Simulation summary

Ca2AlF7 in No. 62 was studied in DFT (r2SCAN), where its net magnetic moment equals 0.0 μB/atom.
CdGaSbTe in Pmn21 was studied in DFT (r2SCAN), where its formation energy equals -0.4 eV/atom.
CsZnBr3 in No. 62 was studied in r2SCAN+rVV10, where its net magnetic moment equals 0.0 μB/atom.
Within DFT (r2SCAN), the (001) surface of Li3Zn3ScTi5O16 in P21 is found to have a surface energy of 1.0 J/m2.
TaNb4C4 in No. 87 was studied in r2SCAN+rVV10, where its ratio of the second-greatest to the greatest of the three principal plasma energies equals 0.89, its share of sunlight that a flat surface absorbs equals 42 %, its transmittance of daylight through a film 10 nm thick equals 21 %, its plasmonic quality −ε1/ε2 at 633 nm equals 0.00, its reflectance at 633 nm equals 57 % and its contrast of the reflectance between polarisations at 633 nm equals 2 points.
Within DFT (r2SCAN), YMg4Cu in No. 65 is found to have a shear modulus of 25 GPa and a Young's modulus of 64 GPa.
LaYO2(O2) in No. 11 (temperature: 300) was studied in Boltzmann equation in r2SCAN, where its mean lattice thermal conductivity at 300 K by the Boltzmann equation in r2SCAN equals 6.72 W/(m K), its lattice thermal conductivity in its worst direction at 300 K by the Boltzmann equation in r2SCAN equals 5.02 W/(m K), its ratio of the best direction's lattice thermal conductivity to the worst's at 300 K by the Boltzmann equation in r2SCAN equals 1.59, its mean width of the phonons, as a share of their frequency, in r2SCAN at 300 K equals 2.0 % and its share of the lattice thermal conductivity that is tunnelling between modes in r2SCAN at 300 K equals 4.49 %.
Within DFT (r2SCAN), Rb2AuI4 in P4/mmm is found to have a net magnetic moment of 0.0 μB/atom.
K4GeSe4 in No. 62 was studied in r2SCAN+rVV10, where its formation energy equals -1.1 eV/atom.
rock-salt lanthanum mononitride was studied in r2SCAN+rVV10, where its calculated band gap equals 0.1 eV.
AgZnInSe3 in No. 8 was studied in AMSET without the carriers' screening of phonons (r2SCAN's bands fitted to HSE06's, with spin-orbit coupling), where its share of polar phonons in the pure crystal's scattering of electrons at 600 K equals 96 %, its ratio of the best axis's peak power factor with electrons at 600 K by AMSET to the worst axis's at that doping equals 1.1, its peak power factor with electrons at 600 K by AMSET along the best axis equals 5.5 μW/(cm K²), its conductivity with 10¹⁹ electrons per cm³ at 600 K by AMSET equals 267 S/cm and its mobility with 10¹⁹ electrons per cm³ at 600 K by AMSET equals 166 cm²/(V s).
The (210) surface of α-Ta3P was studied in DFT (r2SCAN), where its surface energy equals 2.6 J/m2.
Ca5Ga2As6 in No. 55 was studied in hybrid DFT (HSE06), where its calculated least direct gap equals 0.71 eV.
Ba10(PO4)6S in P-3 was studied in TASK, where its calculated excess of the least direct gap over the band gap in TASK equals 0.00 eV.
Within r2SCAN+U, CuMgP2O7 in No. 14 is found to have a shear modulus of 66 GPa and a Young's modulus of 168 GPa.
Ti3ON in No. 44 (spin-orbit: if heavy) was studied in phonons alone in r2SCAN, at 300 K, where its phonon-limited resistivity at 300 K equals 53.45 μΩ cm and its mean free path of electrons at 300 K in r2SCAN, with any correction for spin-orbit coupling equals 2.6 nm.